Calculated properties

crystal & space group & system & method & remark & result \\
\hline
Mo(CH2CHCH2)3(CH2CHCH) adsorbed on Mo(110) precovered with 9.1 O per nm² & - & 1.75 nm² cell & rev-vdW-DF2 & - & total net Bader charge summed over the adsorbate atoms -1.17 e; adsorbate-induced work function change -0.91 eV; harmonic ν_max of the adsorbate 3123 cm-1 \\
dissociation of H from adsorbed BH2OC(CH3)(CHC(CH3)(O)), leaving BHOC(CH3)(CHC(CH3)(O))* with H* also adsorbed, at Ir(211) & - & - & harmonic transition-state theory on rev-vdW-DF2 & this method missed its lab check on barriers; a bond is so stretched that an adsorbate may be little more than its pieces; a lower, chelated state may have been missed; the path may not begin at the reactant's pose; no saddle, as the path falls straight to the products & log10 k_fwd (s⁻¹) at 200 °C 10.9; log10 k_fwd (s⁻¹) at 300 °C 11.3; log10 k_fwd (s⁻¹) at 400 °C 11.5 \\
amorphous In-Ga-Zn oxide (In:Ga:Zn = 4:1:1) & - & O atom (bonded to 1 In and 2 Ga; 2.95 Å from the defect) at an O vacancy with one H 3.2 Å away (charge -1; as H on metal; the missing O was bonded to 2 In, 1 Ga and 1 Zn; the metals nearest to the vacant site are Ga at 1.5 Å, In at 1.9 Å, In at 2.1 Å, Ga at 3.7 Å and In at 3.8 Å) & HSE06 on r²SCAN geometries & such values missed their lab check; a learned potential made the glass; it may ionize in a larger cell; metals trap two of the electrons, and in HSE06 such forms are almost never as stable as charge +1; includes a lasting rearrangement of the glass & C_Q(¹⁷O) 5.37 MHz \\
formation of HCO* and OH* from HCOOH* on ruthenium (0001) precovered with CH3 at an areal density of 5.9 × 10¹⁴ cm⁻² & - & cell cross-section 1.02 nm^2 & r²SCAN+rVV10//rev-vdW-DF2 & the same calculation in rev-vdW-DF2 missed its lab check on clean surfaces' barriers; any barrier to entering the layer is left out & energy of the activated complex relative to the reactant in the gas phase -0.53 eV \\
hydroxylated bixbyite In2O3(111), with 3.4 bridging OH per nm² & - & reaction OH* + NH3 → NH2* + H2O (surface group's replacement), 1.78 nm² cell & r²SCAN+rVV10 & - & transition-state interatomic distance of the H–O bond made in the reaction 0.98 angstrom; transition-state interatomic distance of the In–N bond made in the reaction 2.20 angstrom; R(N-H) in the transition-state geometry, bond broken 1.92 angstrom; TS bond length of the shorter of the two In–O bonds that are cleaved 2.59 angstrom; transition-state interatomic distance of the In–O bond broken in the reaction, larger of two values 4.73 angstrom; lower bound on the imaginary vibrational wavenumber of the transition state 129 cm-1 \\
a (110) superlattice of perovskite SrTiO3 and SrSnO3 & - & 1 and 1 cation planes in turn, stress-free, space group P21, pseudocubic axes a ≤ b & PBEsol on r²SCAN+rVV10 geometries & this method missed its lab check & ion-clamped dielectric constant in the a direction 4.90; relative permittivity at optical frequencies for E ∥ b 4.92; high-frequency relative permittivity parallel to the c axis 4.80 \\
gas-phase silyl group transfer between MoF6 and Si2Cl6 producing Mo(SiCl3)F5 and SiCl3F & - & - & PW6B95-D3(BJ)//ωB97X-D3(BJ) & not checked against measurements & heat of reaction ΔH at 298 K -60.7 kJ mol⁻¹ \\
an O vacancy near the interface of amorphous SiO2 on amorphous InGaZnO4 (model 2) & - & 1.8 Å into the amorphous SiO2 from interface 1, total charge 0, reaction: among the atoms of Si-Si + NH3, a step that breaks Si-H and N-H and forms Si-H and N-H & RPBE & one path at one site in one model; only one step of a longer route, starting from an intermediate; not checked against measurements & formation energy of the initial state from the neutral site and gas-phase NH3 -0.52 eV; final-state energy relative to the isolated neutral site and gas-phase NH3 -0.52 eV \\
bare (100) face of diamond, reconstructed 2×1 with symmetric dimers & - & Cl atom (bonded to Mo, and to C of the surface) of intact adsorbed MoO2Cl2, at a coverage of 0.99/nm² & r²SCAN ΔSCF on r²SCAN+rVV10 geometries & its lab check passed, but had no case like this; partly dissociated, with a bond stretched by over 18% & Cl 2p3/2 BE (vs. E_vac of the adsorbate-free surface, one-point calibration to experiment) 205.59 eV \\
h-BN & P63/mmc & Mg on B's site next to interstitial H, at the measured lattice, charge -1, spin 1/2, about Cs symmetry, nucleus: N with 3 B at 1.44 to 1.49 Å, 4.17 Å from the atom with the most spin, mean of 2 alike & r²SCAN on HSE06 geometries & this charge is never the stable one & ¹⁴N nuclear quadrupole coupling constant 0.44 MHz; integrated spin magnetization in the atom's Voronoi volume 0.002 electrons \\
elementary reaction AlH2(Cp)* → AlH(Cp)* + H* at the Al/Ru-terminated (110) face of RuAl & - & - & harmonic transition-state theory on r²SCAN+rVV10//rev-vdW-DF2 & the same calculation in rev-vdW-DF2 missed its lab check on barriers; an adsorbate's ring lies on the surface, and has nearly left its metal; the slab's lower magnetic state isn't used & log10 k_fwd (s⁻¹) at 200 °C 12.0; log10 k_fwd (s⁻¹) at 300 °C 12.2; log10 k_fwd (s⁻¹) at 400 °C 12.3 \\
silanol-terminated SiO2(101) in the α-cristobalite structure, αOH = 4.9 OH/nm² (single silanols only) & - & reaction O-AlMeCl* + OH → O-AlCl(OH)* + Me (ligand's substitution by a radical; following O-H* + AlMe2Cl → O-AlMeCl* + CH4; the grafted Al is bonded to one O and one OH of the surface), periodic surface cell, 1.63 nm² & RPBE//r²SCAN+rVV10 & not checked against measurements; the surface has already gained unpaired spins & pre-reaction adsorption energy, negative when bound -1.50 eV \\
monoclinic HfO2 & P21/c & N on O's site next to Ta on Hf's site, charge -1, spin 1/2, on the O site with 4 Hf at a mean 2.20 Å, about C1 symmetry, nucleus: O with 2 Hf at 2.01 to 2.14 Å and 1 Ta at 2.05 Å, 2.05 Å from the atom with the most spin & HSE06 & - & ¹⁷O HFC principal value Aii (lowest in magnitude) -4.53 MHz; ¹⁷O principal hyperfine coupling constant (middle by magnitude) 6.88 MHz; ¹⁷O principal hyperfine coupling constant (largest in magnitude) 8.62 MHz; core-polarisation term of the isotropic ¹⁷O HFCC 1.50 MHz \\
V_Ge center in the near-interface region of SiO2-on-Si0.75Ge0.25(110) with Si0.75Ge0.25 strained in plane to Si & - & 2.9 Å from interface 1 on the Si0.75Ge0.25 side, at a site with 1 Ge and 3 Si nearest neighbours & TASK & one site in one model; shallow levels aren't counted & lowest-energy charge state with the Fermi level at the Si0.75Ge0.25 valence band edge 0.00 e; q (EF at Si0.75Ge0.25 CBM) -2 e \\
Si0.5Ge0.5(100) 2×1 with a single Cl bonded to each dimer atom & - & etch step Cl(g) → Cl (on its neighbour Si), with the surface's Ge-Si parted (the first reaction of Cl• near the Ge-Si dimer bond of (*Si)2(*SiCl)GeCl), near the site: one Si atom starts bonded to Cl at 2.04, Ge at 2.38, Ge at 2.39, Ge at 2.46 Å, 1.22 nm² cell & r²SCAN+rVV10 & a structure isn't fully relaxed; its electronic state is in doubt; one random arrangement of the alloy & new Si–Cl bond length in the product 2.09 angstrom \\
gas-phase dissociative ionization e⁻ + TeMePh → TeMe⁺ + Ph + 2 e⁻ & - & - & PBE0-D3(BJ)//ωB97X-D3(BJ) & not checked against measurements & thermochemical threshold Eth(0 K) 10.97 eV \\
Co adatom on pseudomorphic 2 ML Cu/Rh(111) & - & - & r²SCAN+rVV10 & this method missed its lab check on metal adatoms; the program warned about an electronic state; the slab's magnetism may be an artefact; the added element's arrangement is assumed & atomic adsorption energy with respect to the isolated atom (negative means binding) -3.123 eV \\
NTa & P-6m2 & Ar interstitial, Ar replaces N and the displaced N goes off-lattice (lowest-energy site), 6 Ta/4 N neighbours, vs. Ar gas & r2SCAN & not checked against measurements; the small cell strains the interstitial, raising its energy; a lower, broken-up form of the interstitial isn't counted & E_sol (no ZPE) 17.08 eV; zero-point-corrected energy of solution ΔE_sol 17.15 eV \\
NiSi2 & Fm-3m & Ag incorporated on the Si sublattice & RPBE on r²SCAN geometries & not checked against measurements & solution energy of Ag relative to bulk Ag and bulk Si 0.52 eV \\
GaInO4Zn & P2/m & F interstitial complexed with Hf incorporated on the In sublattice, cation-ordered structure, In site coordinated by 6 O, average distance 2.19 Å, total magnetic moment 1 μB for q = +1 and 0 μB for q = 0, metastable configuration for q = 0 & HISS & such values missed their lab check & vertical PL energy, conduction band electron captured by the defect at q = +1 0.35 eV; vertical photoionisation energy for electron release from charge state 0 3.81 eV; Eem for hole capture at q = 0 (vertical, if radiative) 0.23 eV; vertical valence-band-to-defect transition energy, initial charge +1 3.69 eV \\
initially clean Al(111) surface with F at a coverage of 10.9 × 10¹⁴ cm⁻² & - & recoil ejection of AlF from the surface, AlF launched outward along the surface normal with 8.323 eV, all its atoms at one velocity, 4 Al-F surface bonds, Al 1.55 Å below the highest atom, 0.83 nm² cell at 0 K, single run, the outgoing fragment being the kicked atoms with any ligands still hanging on, minus any that broke away & r²SCAN molecular dynamics & - & normal kinetic energy of the departing fragment at 152.04 fs 0.47 eV; normal kinetic energy of the departing fragment at 194.54 fs 0.22 eV \\
amorphous In-Ga oxide (In:Ga = 1:2) & - & O atom (bonded to 1 In and 3 Ga; 2.42 Å from the defect) at an O vacancy (charge +2; the missing O was bonded to 3 In and 1 Ga; nearest metals In at 2.3 Å, In at 2.3 Å, Ga at 2.5 Å, In at 2.9 Å and Ga at 3.6 Å) & r2SCAN & such values missed their lab check; a learned potential made the glass; includes a lasting rearrangement of the glass & C_Q(¹⁷O) 2.31 MHz; electric-field-gradient (EFG) asymmetry η 0.78 \\
anatase (O2Ti) & - & Co incorporated on the Ti sublattice & r²SCAN with HSE06 band edges & less sure for a partly filled d or f shell; the host's gap is unsure; this method missed its lab check & ε(4+/+) − Ev 0.82 eV; Ec − ε(4+/+) 2.81 eV; ε(+/0) − Ev 1.02 eV; Ec − ε(+/0) 2.61 eV \\
HfO4Zr & Cmmm & Pd incorporated on the Hf sublattice & HSE06 & a further charge may be stable & highest stable charge state 0.00 e; lowest stable charge state -4 e \\
hydroxylated α-Al2O3(0001) slab carrying 15.3 bridging OH groups per square nanometer of surface & - & C atom (in C8H17Cu2N2; bonded to 3 H and C; C-C 1.51 Å) of the adsorbed product of the step O-H* + [Cu(iPr-amd)]2 → O-Cu2(iPr-amd)* + HiPr-amd (iPr-amd = N,N'-diisopropylacetamidinato), at a coverage of 0.73/nm² & PBEsol ΔSCF on r²SCAN+rVV10 geometries & its lab check passed, but had no case like this; the product may have lower forms & C 1s BE (vs. E_vac of the adsorbate-free surface, one-point calibration to experiment) 289.82 eV \\
C-type O3Y2 & - & Si incorporated on the Y sublattice, charge 0, spin 1/2, on the Y site with 6 O at a mean 2.28 Å, about C1 symmetry, nucleus: Y with 6 O at 2.20 to 2.65 Å, with the most spin & r²SCAN on HSE06 geometries & hardly checked against measurements for such a metal; this charge is never the stable one; the orbital term is left out, and may be large; the isotropic part lacks core polarization & ⁸⁹Y isotropic hyperfine coupling constant -81.4 MHz; A_dip(⁸⁹Y) (A∥ = A_iso + 2A_dip) -4.48 MHz \\
Co & P63/mmc & B interstitial at the 1/3⟨11-20⟩{1-100} edge dislocation, slip vector 1/3⟨11-20⟩, slip plane (1-100), dislocation line parallel to [0001], linear defect density 1 per 8.2 Å & r²SCAN on RPBE geometries & this method missed its lab check in other metals; this method wrongly puts fcc cobalt below hcp & defect–dislocation binding energy, positive for attraction 1.29 eV \\
hafnon (HfO4Si) & - & La incorporated on the Hf sublattice complexed with La incorporated on the Hf sublattice, charge -1, spin 1/2, about C2h symmetry, nucleus: O with 1 Si at 1.61 Å and 2 La at 2.33 to 2.38 Å, with the most spin, mean of 2 alike & PBEsol on HSE06 geometries & the sign means little, as η is near 1 & CQ(¹⁷O) -2.65 MHz \\
an O vacancy near the interface of SiO2 on the polar faces of 4H-SiC (model 3) & - & 3.8 Å into the amorphous SiO2 from interface 1, the Si face, (0001), of 4H-SiC against SiO2, at a site bonded to 2 Si & TASK & one site in one model; a metastable level in HSE06; includes a wider rearrangement of the stack; the carrier is trapped on other atoms nearby; its rebonding leaves an atom further out short of a bond; not converged with the cell's size; the same calculation in HSE06 missed its lab check & thermodynamic charge-state transition energy (+2/+1) measured from the valence band top of 4H-SiC 1.45 eV \\
HfO2 (polar orthorhombic Pca2₁) doped with Na on 6.25% of the cation sublattice and charge-balanced by vacancies on 4.69% of O sites & - & fully relaxed Hf30Na2O61 supercell, one special quasi-random structure & PBEsol & not checked against measurements & bulk modulus K (VRH) 194 GPa; Hill-averaged shear modulus 85 GPa \\
CuAu-I ordered As2GaIn & - & Be incorporated on the Ga sublattice, In and Ga in alternate (001) planes (the real alloy is mostly random), charge -1, atom: Ga with 4 As at 2.47 to 2.49 Å, 4.1 Å from the defect & PBEsol ΔSCF on r²SCAN geometries & such values missed their lab check, which had only other elements; one k-point can split like atoms by about 0.3 eV & binding-energy shift of the Ga 2p photoemission peak from its position in the defect-free material -0.22 eV \\
Au diffusion along the coincidence interface of Rh(111) with O-terminated α-quartz SiO2(0001) & - & surface cell ratio 13:4, misorientation 13.9°, ε1 = -1.5% and ε2 = -1.5% in SiO2 & PBEsol & the same calculation in r2SCAN missed its lab check; an idealized interface & [-101] diffusion activation energy, migration plus any defect formation 3.01 eV; [1-21] diffusion activation energy, migration plus any defect formation 3.01 eV; minimum activation energy over directions, referenced to bulk diffusion -0.80 eV; lowest grain-boundary diffusion activation energy relative to bulk, including the segregation energy -1.66 eV \\